Simulation summary

Ga₂SiSe (I4̄2d) | PET-OMat-S (machine-learned potential) | c44 43.63 GPa | maximum phonon frequency at Γ (simulation cell) 392.0 cm⁻¹ | ν (Hill average) 0.241 | vL (polycrystal) 4.873 km s⁻¹ | polycrystalline shear wave velocity 2.848 km s⁻¹ | θD from the mean sound velocity 326.0 K
Fe₃GaSi₂ (P6/mmm) | SevenNet-l3i5 (machine-learned potential) | polycrystalline shear modulus in the Voigt-Reuss-Hill approximation 80.01 GPa | modulus of elasticity (Hill average) 205.4 GPa | c11 287.0 GPa | c12 131.8 GPa | c13 78.89 GPa | c33 278.8 GPa
LaCuIrGe₂ (I4̄m2), (100) surface, slab thickness = 8.3 Å | PBEsol | surface energy 1.24 J/m^2
β-plumbic oxide (P4₂/mnm), H(O), 1 of 16 replaced | r2SCAN | unit-cell parameter a 4.986 angstrom | c 3.473 angstrom | average bond length at the dopant site (3 nearest neighbors) 2.327 angstrom | lattice volume change on a per-atom basis 1.468 %
ordered Cd₀.₆Hg₀.₄S₀.₂Te₀.₈ (R3m), (112̄0) surface, slab thickness = 4.5 Å | r2SCAN | surface energy 0.18 J/m^2
HfSn₃S₆Se₂ (Pm), neutral V(Se) (site 2 of 2), 24-atom simulation cell | rVV10 (remark: doubtful) | net magnetic moment of the simulation cell (spin only) 0.188 μ_B | maximum site-projected spin moment 0.031 μ_B
CrAsO₄ (chromic arsenate) (Pnma) | r2SCAN | calculated largest spacing between adjacent energy levels near the Fermi level 2.009 eV | calculated energy gap between occupied and unoccupied states 2.009 eV
Sc₂HfPd₃Ge₃ (Amm2), (110) surface, slab thickness = 7.3 Å | r²SCAN+SOC (remark: doubtful: it includes the strain energy of another functional's geometry) | surface energy 1.84 J/m^2
BiSF (Pnma), neutral Hᵢ, 24-atom supercell, referenced to the pure elements | HSE06+D3(BJ) (remark: doubtful: it includes the strain energy of another functional's geometry) | E_f 1.61 eV
ordered Hf₀.₅Zr₀.₅SSe (P2₁/m) | rVV10 | calculated direct band gap 0.620 eV
ThZrTiO6 (Cm), (010) surface, 5.8 Å film | r2SCAN | conduction band minimum below the vacuum level 2.60 eV
La2Au4Ag3 (Fmmm), (001) surface, 21.7 Å film | r²SCAN+SOC | work function 3.79 eV
Ba2Nb5O9 (P4/mmm), Lu substituting for Ba, 1 in 4 | HSE06 (remark: doubtful: it includes the strain energy of another functional's geometry) | substitution energy 2.10 eV
In₂Ga₂Al₂P₃N₃ (Pmm2) | r2SCAN | average nearest-neighbor distance around P (CN = 4) 2.358 angstrom
ordered Mo₀.₇₅W₀.₂₅SSe (Pm) | r²SCAN+D3(BJ) | median of the optical transition energies 4.052 eV | alloy formation enthalpy from the Pnnm parent compounds WSSe and MoSSe -1.128 meV per atom
LuAu₃ (Pmmn), (100) surface, slab thickness = 4.9 Å | HISS+SOC (remark: doubtful: it includes the strain energy of another functional's geometry) | surface energy 0.99 J/m^2
BaLaZn4 (P6/mmm) | PBEsol | bulk modulus 41 GPa
CoNi2Al3 (P4/mmm) | PBEsol+DMFT | largest persistent d-electron local moment in the paramagnet 0.249 μ_B | largest instantaneous d-shell magnetic moment 1.318 μ_B
Ba₃MoO₆ (R3̄) | HSE06 | unit-cell parameter a 10.27 angstrom | c 11.98 angstrom
Hf₅Fe₄Al (P4/mmm) | PBEsol | magnetic moment 0.10 μB/atom
PdRh₂S₄ (I4₁/amd), neutral S(Rh), 28-atom simulation cell | HSE12s | near-Fermi-level density of states (DOS, window half-width ≈ 0.4 eV) 0.397 states/eV per atom
PdCo₂NiGe₂ (P3m1), (112̄0) surface, slab thickness = 6.0 Å | r2SCAN (remark: doubtful) | work function 4.69 eV
ordered In₀.₆Al₀.₄P₀.₄As₀.₆ (Imm2), (100) surface, slab thickness = 8.2 Å | r2SCAN | conduction band minimum below the vacuum level 3.92 eV
LaYAgZn (P4mm) | r2SCAN | unit-cell parameter a 3.661 angstrom | c 7.473 angstrom